Relaxed structures from a DFT study of these cases:
- interstitial Cl in OsAl (Pm-3m)
- Cl on Al's site in OsAl (Pm-3m)
- Cl on Os's site in OsAl (Pm-3m)
- Cl at a vacancy of Os near Os on Al's site in OsAl (Pm-3m)

They can include metastable forms and reference structures, such as a clean host or a free molecule. Learned potentials proposed many of the starting structures, and made any amorphous part.

A periodic cell (Al108ClOs107), relaxed in r2SCAN:
216
Lattice="8.9941 8.9941 8.9941 -8.9941 8.9941 -8.9941 -8.9941 -8.9941 8.9941" pbc="T T T"
Os -7.532 7.515 -7.495
Al -9.005 5.996 -5.977
Os -10.497 4.494 -4.49
Os -7.492 4.503 -4.493
Os -7.485 7.511 -4.489
Os -4.474 7.465 -4.472
Os -4.508 10.501 -4.508
Al -11.996 2.993 -2.993
Al -8.991 3.001 -2.997
Al -5.992 3.002 -2.998
Al -8.983 5.989 -2.985
Al -5.996 5.99 -2.984
Al -3.001 5.993 -2.998
Al -5.97 8.98 -2.982
Al -3.001 9.005 -3.002
Al -3.002 11.987 -3.003
Os -13.502 1.507 -1.488
Os -10.486 1.501 -1.502
Os -7.491 1.5 -1.501
Os -4.491 1.502 -1.504
Os -10.49 4.493 -1.493
Os -7.49 4.491 -1.491
Os -4.492 4.492 -1.491
Os -1.529 4.52 -1.524
Os -7.494 7.491 -1.487
Os -4.49 7.494 -1.49
Os -4.492 10.494 -1.492
Os -1.499 10.497 -1.501
Al -5.99 0.007 0.002
Al -11.986 3.006 -0.005
Al -8.992 2.992 0.004
Al -5.986 2.986 0.011
Al -2.986 2.996 0.008
Al -8.992 5.992 0.003
Al -5.992 5.994 0.002
Al -2.994 6 0.01
Al -6 9 -0.001
Al -2.994 8.997 0.002
Al -2.996 11.994 0.002
Os -13.486 -1.479 1.499
Os -10.483 -1.497 1.499
Os -7.493 -1.499 1.499
Os -4.499 -1.498 1.499
Cl 1.106 1.106 1.499
Os -13.456 1.488 1.499
Os -10.49 1.493 1.499
Os -7.495 1.495 1.499
Os -4.469 1.49 1.499
Os -1.479 1.462 1.499
Os -10.487 4.495 1.499
Os -7.491 4.494 1.499
Os -4.492 4.499 1.499
Os -1.479 4.502 1.499
Os 1.488 4.533 1.499
Os -7.494 7.49 1.499
Os -4.497 7.499 1.499
Os -1.497 7.505 1.499
Os 1.493 7.498 1.499
Os -4.496 10.493 1.499
Os -1.499 10.495 1.499
Os 1.495 10.493 1.499
Os -1.498 13.49 1.499
Os 1.49 13.519 1.499
Al -14.992 -2.986 2.99
Al -8.992 -2.994 2.996
Al -5.994 -2.996 2.996
Al -11.979 -0.013 3.021
Al -8.991 0.001 3.001
Al -5.99 0.007 2.996
Al -2.998 -0.011 3.017
Al -11.986 3.006 3.003
Al -8.992 2.992 2.994
Al -5.986 2.986 2.987
Al -2.986 2.996 2.99
Al -8.992 5.992 2.995
Al -5.992 5.994 2.996
Al -2.994 6 2.988
Al -0.013 6.009 3.021
Al -6 9 2.999
Al -2.994 8.997 2.996
Al 0.001 8.997 3.001
Al 2.992 8.996 2.994
Al -2.996 11.994 2.996
Al 0.007 11.998 2.996
Al 2.986 12.003 2.987
Al -14.904 -0.061 3.074
Al -0.061 3.085 3.074
Al -0.136 -0.136 3.163
Os -10.495 -4.49 4.488
Os -10.487 -1.503 4.504
Os -7.491 -1.499 4.499
Os -4.5 -1.503 4.504
Os -10.486 1.501 4.5
Os -7.491 1.5 4.499
Os -4.491 1.502 4.502
Os -1.483 1.51 4.505
Os -10.49 4.493 4.491
Os -7.49 4.491 4.489
Os -4.492 4.492 4.489
Os -1.529 4.52 4.522
Os 1.507 4.486 4.486
Os 4.495 4.495 4.496
Os -7.494 7.491 4.485
Os -4.49 7.494 4.488
Os -1.503 7.501 4.504
Os 1.501 7.502 4.5
Os -4.492 10.494 4.49
Os -1.499 10.497 4.499
Os 1.5 10.497 4.499
Os -1.562 -1.562 4.556
Os 1.483 1.483 4.557
Al -9.008 -5.97 5.98
Al -8.983 -3.001 6
Al -6.001 -3.002 6.001
Al -3.028 -3.028 6.023
Al -8.991 0.003 5.996
Al -5.993 0.003 5.997
Al -3.005 0.011 6.01
Al -0.033 -0.033 6.02
Al -8.991 3.001 5.995
Al -5.992 3.002 5.996
Al -3.004 2.998 6.01
Al -0.014 3.024 6.012
Al 3.003 3.003 6.004
Al -8.983 5.989 5.983
Al -5.996 5.99 5.982
Al -3.001 5.993 5.996
Al 0.011 5.993 5.992
Al 2.993 5.992 5.991
Al 5.966 5.966 5.969
Al -5.97 8.98 5.98
Al -3.001 9.005 6
Al 0.003 8.997 5.996
Al 3.001 8.997 5.995
Os 7.432 7.432 7.437
Os -10.478 -7.485 7.487
Os -7.487 -4.508 7.506
Os -4.499 -4.499 7.496
Os -10.497 -1.493 7.488
Os -7.494 -1.492 7.492
Os -4.501 -1.496 7.501
Os -1.513 -1.513 7.507
Os -7.494 1.503 7.493
Os -4.503 1.504 7.503
Os -1.504 1.501 7.507
Os 1.492 1.492 7.485
Os -10.497 4.494 7.488
Os -7.492 4.503 7.491
Os -4.502 4.502 7.503
Os -1.501 4.505 7.504
Os 1.5 4.502 7.502
Os 4.49 4.49 7.498
Os -7.485 7.511 7.487
Os -4.474 7.465 7.47
Os -1.493 7.492 7.488
Os 1.503 7.495 7.493
Os 4.494 7.491 7.488
Al -9.055 -5.909 8.918
Al -5.909 8.933 8.918
Al -5.975 -5.975 8.98
Al -9.008 -2.985 8.971
Al -5.988 -2.992 8.989
Al -3.009 -3.009 9.006
Al -8.993 0.003 8.991
Al -6.002 0.002 8.998
Al -3.002 0.002 8.997
Al -0.001 -0.001 8.996
Al -8.987 3.004 8.996
Al -6.009 3.009 9.006
Al -3 3.002 8.996
Al 0.006 2.994 8.993
Al 2.986 2.986 8.991
Al -9.005 5.996 8.975
Al -5.998 6.008 9.002
Al -2.994 6 9.004
Al 0.002 6 8.996
Al 3 5.998 8.996
Al 5.978 5.978 9.002
Al -2.985 8.981 8.971
Al 0.003 8.995 8.991
Al 5.996 8.983 8.975
Os -4.51 -4.51 10.493
Os -4.499 -1.493 10.493
Os -1.504 -1.504 10.493
Os -4.5 1.504 10.493
Os -1.504 1.5 10.493
Os 1.495 1.495 10.493
Os -4.495 4.502 10.493
Os -1.496 4.497 10.493
Os 1.499 4.498 10.493
Os 4.486 4.486 10.493
Os 7.486 7.486 10.493
Al -5.975 -5.975 12.007
Al -5.988 -2.992 11.997
Al -3.009 -3.009 11.981
Al -3.002 0.002 11.989
Al -0.001 -0.001 11.991
Al -3 3.002 11.99
Al 0.006 2.994 11.993
Al 2.986 2.986 11.995
Al -2.994 6 11.982
Al 5.978 5.978 11.985
Os -4.501 -1.496 13.485
Os -1.513 -1.513 13.479
Os -4.503 1.504 13.483
Os -1.504 1.501 13.479
Os 1.492 1.492 13.501
Os -4.502 4.502 13.484
Os 1.5 4.502 13.484
Os 4.49 4.49 13.489
Al -3.005 0.011 14.977
Al -0.033 -0.033 14.966
Al -3.004 2.998 14.976
Al 3.003 3.003 14.982
Os 1.483 1.483 16.429
Al -0.136 -0.136 17.823

A periodic cell (Al107ClOs108), relaxed in r2SCAN:
216
Lattice="8.9941 8.9941 8.9941 -8.9941 8.9941 -8.9941 -8.9941 -8.9941 8.9941" pbc="T T T"
Os -7.516 7.516 -7.491
Al -9.01 5.991 -5.976
Al -5.97 5.97 -5.966
Al -8.987 8.987 -5.96
Al -5.991 9.01 -5.976
Os -10.495 4.496 -4.484
Os -7.499 4.496 -4.484
Os -4.491 4.491 -4.491
Os -7.487 7.487 -4.491
Os -4.496 7.499 -4.484
Os -4.496 10.495 -4.484
Al -11.996 3.004 -2.983
Al -8.996 2.997 -2.99
Al -6.003 3.001 -2.995
Al -3.007 3.007 -3.007
Al -8.992 6 -2.992
Al -5.992 5.992 -2.99
Al -3.001 6.003 -2.995
Al -8.985 8.985 -2.994
Al -6 8.992 -2.992
Al -2.997 8.996 -2.99
Al -3.004 11.996 -2.983
Os -13.524 1.508 -1.493
Os -10.503 1.502 -1.496
Os -4.5 1.505 -1.505
Os -1.52 1.52 -1.494
Os -10.491 4.502 -1.492
Os -7.498 4.496 -1.492
Os -4.496 4.496 -1.492
Os -1.505 4.5 -1.505
Os -10.491 7.495 -1.493
Os -7.49 7.49 -1.487
Os -4.496 7.498 -1.492
Os -7.495 10.491 -1.493
Os -4.502 10.491 -1.492
Os -1.502 10.503 -1.496
Os -1.508 13.524 -1.493
Al -14.964 0.047 0.047
Al -12 3 -0.003
Al -9 2.996 0.003
Al -5.999 2.994 0.001
Al -2.988 2.988 0.005
Al -8.99 6.004 0.013
Al -5.994 5.994 0.01
Al -2.994 5.999 0.001
Al -8.978 8.978 0.018
Al -6.004 8.99 0.013
Al -2.996 9 0.003
Al -3 12 -0.003
Al -0.047 14.964 0.047
Os -1.403 1.403 1.403
Os -13.524 -1.493 1.508
Os -10.503 -1.496 1.502
Os -4.5 -1.505 1.505
Os -1.52 -1.494 1.52
Os -13.493 1.509 1.509
Os -10.506 1.487 1.487
Os -7.502 1.483 1.483
Os -4.494 1.486 1.486
Os 1.494 1.52 1.52
Os -10.5 4.498 1.498
Os -7.499 4.494 1.497
Os -4.479 4.479 1.494
Os -1.486 4.494 1.486
Os 1.505 4.5 1.505
Os -7.486 7.486 1.535
Os -4.494 7.499 1.497
Os -1.483 7.502 1.483
Os -4.498 10.5 1.498
Os -1.487 10.506 1.487
Os 1.496 10.503 1.502
Os -1.509 13.493 1.509
Os 1.493 13.524 1.508
Al -2.922 2.922 2.922
Al -11.996 -2.983 3.004
Al -8.996 -2.99 2.997
Al -6.003 -2.995 3.001
Al -3.007 -3.007 3.007
Al -12 -0.003 3
Al -9 0.003 2.996
Al -5.999 0.001 2.994
Al -2.988 0.005 2.988
Al -12.008 2.98 2.98
Al -8.999 2.975 2.975
Al -6.011 2.97 2.97
Al -0.005 2.988 2.988
Al 3.007 3.007 3.007
Al -9.008 5.997 3.006
Al -5.968 5.968 2.986
Al -2.97 6.011 2.97
Al -0.001 5.999 2.994
Al 2.995 6.003 3.001
Al -8.98 8.98 3.025
Al -5.997 9.008 3.006
Al -2.975 8.999 2.975
Al -0.003 9 2.996
Al 2.99 8.996 2.997
Al -2.98 12.008 2.98
Al 0.003 12 3
Al 2.983 11.996 3.004
Os -4.389 4.389 4.389
Os -10.495 -4.484 4.496
Os -7.499 -4.484 4.496
Os -4.491 -4.491 4.491
Os -10.491 -1.492 4.502
Os -7.498 -1.492 4.496
Os -4.496 -1.492 4.496
Os -1.505 -1.505 4.5
Os -10.5 1.498 4.498
Os -7.499 1.497 4.494
Os -4.479 1.494 4.479
Os -1.486 1.486 4.494
Os 1.505 1.505 4.5
Os -10.532 4.451 4.451
Os -7.506 4.478 4.478
Os -1.494 4.479 4.479
Os 1.492 4.496 4.496
Os 4.491 4.491 4.491
Os -7.45 7.45 4.527
Os -4.478 7.506 4.478
Os -1.497 7.499 4.494
Os 1.492 7.498 4.496
Os 4.484 7.499 4.496
Os -4.451 10.532 4.451
Os -1.498 10.5 4.498
Os 1.492 10.491 4.502
Os 4.484 10.495 4.496
Al -5.773 5.773 5.773
Al -9.122 5.895 5.895
Al -5.895 9.122 5.895
Al -9.01 -5.976 5.991
Al -5.97 -5.966 5.97
Al -8.992 -2.992 6
Al -5.992 -2.99 5.992
Al -3.001 -2.995 6.003
Al -8.99 0.013 6.004
Al -5.994 0.01 5.994
Al -2.994 0.001 5.999
Al -9.008 3.006 5.997
Al -5.968 2.986 5.968
Al -2.97 2.97 6.011
Al -0.001 2.994 5.999
Al 2.995 3.001 6.003
Al -2.986 5.968 5.968
Al -0.01 5.994 5.994
Al 2.99 5.992 5.992
Al 5.966 5.97 5.97
Al -3.006 9.008 5.997
Al -0.013 8.99 6.004
Al 2.992 8.992 6
Al 5.976 9.01 5.991
Cl -7.083 7.083 7.083
Os -7.516 -7.491 7.516
Os -7.487 -4.491 7.487
Os -4.496 -4.484 7.499
Os -10.491 -1.493 7.495
Os -7.49 -1.487 7.49
Os -4.496 -1.492 7.498
Os -7.486 1.535 7.486
Os -4.494 1.497 7.499
Os -1.483 1.483 7.502
Os -7.45 4.527 7.45
Os -4.478 4.478 7.506
Os -1.497 4.494 7.499
Os 1.492 4.496 7.498
Os 4.484 4.496 7.499
Os -4.527 7.45 7.45
Os -1.535 7.486 7.486
Os 1.487 7.49 7.49
Os 4.491 7.487 7.487
Os 7.491 7.516 7.516
Os 1.493 10.491 7.495
Os -8.833 8.833 8.833
Al -8.987 -5.96 8.987
Al -5.991 -5.976 9.01
Al -8.985 -2.994 8.985
Al -6 -2.992 8.992
Al -2.997 -2.99 8.996
Al -8.978 0.018 8.978
Al -6.004 0.013 8.99
Al -2.996 0.003 9
Al -8.98 3.025 8.98
Al -5.997 3.006 9.008
Al -2.975 2.975 8.999
Al -0.003 2.996 9
Al 2.99 2.997 8.996
Al -3.006 5.997 9.008
Al -0.013 6.004 8.99
Al 2.992 6 8.992
Al 5.976 5.991 9.01
Al -3.025 8.98 8.98
Al -0.018 8.978 8.978
Al 2.994 8.985 8.985
Al 5.96 8.987 8.987
Al -5.895 5.895 9.122
Os -4.496 -4.484 10.495
Os -7.495 -1.493 10.491
Os -4.502 -1.492 10.491
Os -1.502 -1.496 10.503
Os -4.498 1.498 10.5
Os -1.487 1.487 10.506
Os 1.496 1.502 10.503
Os -4.451 4.451 10.532
Os -1.498 4.498 10.5
Os 1.492 4.502 10.491
Os 4.484 4.496 10.495
Os 1.493 7.495 10.491
Al -3.004 -2.983 11.996
Al -3 -0.003 12
Al -2.98 2.98 12.008
Al 0.003 3 12
Al 2.983 3.004 11.996
Os -1.508 -1.493 13.524
Os -1.509 1.509 13.493
Os 1.493 1.508 13.524
Al -0.047 0.047 14.964
